At the PET-OMat-S (machine-learned potential) level, AlNiFeTa (space group F-43m) shows a longitudinal speed of sound in a polycrystal of 5.245 km/s, a transverse speed of sound in a polycrystal of 2.614 km/s and an elastic Debye temperature of 369.0 K.
According to PET-OMAD-S (machine-learned potential), AlCuNiTa (space group F-43m) has a longitudinal speed of sound in a polycrystal of 4.801 km/s, a transverse speed of sound in a polycrystal of 2.144 km/s and an elastic Debye temperature of 303.9 K.
According to PBEsol, Ir2CuCr3Zr6 (space group Cmmm) has a longitudinal speed of sound in a polycrystal of 4.988 km/s, a transverse speed of sound in a polycrystal of 2.461 km/s and an elastic Debye temperature of 321.5 K.
At the SG4 level, Ag2ScGaSSe3 (space group P1) shows a longitudinal speed of sound in a polycrystal of 3.092 km/s, a transverse speed of sound in a polycrystal of 1.424 km/s and an elastic Debye temperature of 165.1 K.
According to HISS, IrRuTi4Si4 (space group C2/m) has a longitudinal speed of sound in a polycrystal of 7.130 km/s, a transverse speed of sound in a polycrystal of 3.951 km/s and an elastic Debye temperature of 539.4 K.
According to r²SCAN, ZrHfPb2O6 (space group R3) has a longitudinal speed of sound in a polycrystal of 3.000 km/s, a transverse speed of sound in a polycrystal of 1.765 km/s and an elastic Debye temperature of 224.5 K.
According to PBEsol, Ta2VIr3Rh3Zn3 (space group Imm2) has a longitudinal speed of sound in a polycrystal of 5.162 km/s, a transverse speed of sound in a polycrystal of 2.617 km/s and an elastic Debye temperature of 361.7 K.
According to SevenNet-0 (machine-learned potential), GaCoCuSc (space group F-43m) has a longitudinal speed of sound in a polycrystal of 4.415 km/s, a transverse speed of sound in a polycrystal of 1.315 km/s and an elastic Debye temperature of 184.8 K.
According to PBEsol, Pd3Zr3Ti2HfMg3 (space group Cmm2) (remark: doubtful: it relaxed to a cell whose proportions differ from the given one's by over 8%) has a longitudinal speed of sound in a polycrystal of 4.605 km/s, a transverse speed of sound in a polycrystal of 2.423 km/s and an elastic Debye temperature of 304.4 K.
At the PBEsol level, GaAl3Ta4B4 (space group Cm) (remark: doubtful: it relaxed to a cell whose proportions differ from the given one's by over 8%) shows a longitudinal speed of sound in a polycrystal of 6.030 km/s, a transverse speed of sound in a polycrystal of 3.537 km/s and an elastic Debye temperature of 505.0 K.
According to HISS, GaInSeS (space group Pm) has a longitudinal speed of sound in a polycrystal of 2.434 km/s, a transverse speed of sound in a polycrystal of 1.385 km/s and an elastic Debye temperature of 147.2 K.
According to PET-OMAD-S (machine-learned potential), YNa3O3 (space group Pm-3m) has a longitudinal speed of sound in a polycrystal of 6.913 km/s, a transverse speed of sound in a polycrystal of 4.075 km/s and an elastic Debye temperature of 554.6 K.
At the SevenNet-l3i5 (machine-learned potential) level, InNi2 (space group Fd-3m) shows a longitudinal speed of sound in a polycrystal of 4.484 km/s, a transverse speed of sound in a polycrystal of 1.882 km/s and an elastic Debye temperature of 262.5 K.
According to PBEsol, Rh4Y3La (space group Cm) has a longitudinal speed of sound in a polycrystal of 4.098 km/s, a transverse speed of sound in a polycrystal of 1.852 km/s and an elastic Debye temperature of 225.5 K.
According to PET-OMAD-S (machine-learned potential), half-Heusler BiRhHf has a longitudinal speed of sound in a polycrystal of 4.007 km/s, a transverse speed of sound in a polycrystal of 2.048 km/s and an elastic Debye temperature of 246.9 K.
According to PBEsol, cubic magnesium germanide has a longitudinal speed of sound in a polycrystal of 5.968 km/s, a transverse speed of sound in a polycrystal of 3.733 km/s and an elastic Debye temperature of 440.7 K. Experimentally, it has a Debye temperature of 488 K.
At the PBEsol level, Ta2GeSi3 (space group C2) shows a longitudinal speed of sound in a polycrystal of 5.785 km/s, a transverse speed of sound in a polycrystal of 3.380 km/s and an elastic Debye temperature of 455.0 K.
According to HSE06, Pd2NiTi3Ge3 (space group Amm2) has a longitudinal speed of sound in a polycrystal of 5.852 km/s, a transverse speed of sound in a polycrystal of 3.095 km/s and an elastic Debye temperature of 419.4 K.
At the PBEsol level, MoZrGe2Si2 (space group C2/m) shows a longitudinal speed of sound in a polycrystal of 6.556 km/s, a transverse speed of sound in a polycrystal of 4.005 km/s and an elastic Debye temperature of 527.0 K.
At the PET-OMat-S (machine-learned potential) level, In3AlP2AsSb (space group P1) shows a longitudinal speed of sound in a polycrystal of 4.425 km/s, a transverse speed of sound in a polycrystal of 2.488 km/s and an elastic Debye temperature of 272.1 K.
According to PBEsol+U, GaCdZnNaO4 (space group I-4) has a longitudinal speed of sound in a polycrystal of 5.065 km/s, a transverse speed of sound in a polycrystal of 2.311 km/s and an elastic Debye temperature of 327.1 K.
At the r²SCAN level, AgFeBa2O6 (space group Fm-3m) (remark: not the ground state) shows a longitudinal speed of sound in a polycrystal of 5.502 km/s, a transverse speed of sound in a polycrystal of 3.040 km/s and an elastic Debye temperature of 427.6 K.
At the PBEsol level, Zr3Mg2SrN6 (space group C2/m) shows a longitudinal speed of sound in a polycrystal of 7.705 km/s, a transverse speed of sound in a polycrystal of 4.543 km/s and an elastic Debye temperature of 645.1 K.
At the r²SCAN level, AlGa3Te6 (space group P1) shows a longitudinal speed of sound in a polycrystal of 3.063 km/s, a transverse speed of sound in a polycrystal of 1.811 km/s and an elastic Debye temperature of 187.3 K.
According to PET-OMat-S (machine-learned potential), TaV4W (space group F-43m) has a longitudinal speed of sound in a polycrystal of 5.425 km/s, a transverse speed of sound in a polycrystal of 2.702 km/s and an elastic Debye temperature of 368.4 K.
At the PBEsol level, TlLi2As (space group Fm-3m) shows a longitudinal speed of sound in a polycrystal of 3.353 km/s, a transverse speed of sound in a polycrystal of 1.914 km/s and an elastic Debye temperature of 240.5 K.
At the PET-OMat-S (machine-learned potential) level, AlCoRuHf (space group F-43m) shows a longitudinal speed of sound in a polycrystal of 5.450 km/s, a transverse speed of sound in a polycrystal of 2.997 km/s and an elastic Debye temperature of 407.8 K.
At the r²SCAN level, In2PAs (space group P21/m) shows a longitudinal speed of sound in a polycrystal of 4.379 km/s, a transverse speed of sound in a polycrystal of 2.467 km/s and an elastic Debye temperature of 271.0 K.
According to PET-OMAD-S (machine-learned potential), Ga2Mg (space group Fd-3m) has a longitudinal speed of sound in a polycrystal of 3.622 km/s, a transverse speed of sound in a polycrystal of 1.427 km/s and an elastic Debye temperature of 181.6 K.
At the PBEsol level, WMoNb2 (space group Ama2) shows a longitudinal speed of sound in a polycrystal of 5.021 km/s, a transverse speed of sound in a polycrystal of 1.944 km/s and an elastic Debye temperature of 256.5 K.
At the HISS level, CuLi4NBrCl (space group Imm2) shows a longitudinal speed of sound in a polycrystal of 4.870 km/s, a transverse speed of sound in a polycrystal of 2.725 km/s and an elastic Debye temperature of 356.4 K.
At the r²SCAN level, Fe4Y2Si3Ge (space group Amm2) shows a longitudinal speed of sound in a polycrystal of 6.531 km/s, a transverse speed of sound in a polycrystal of 3.778 km/s and an elastic Debye temperature of 506.4 K.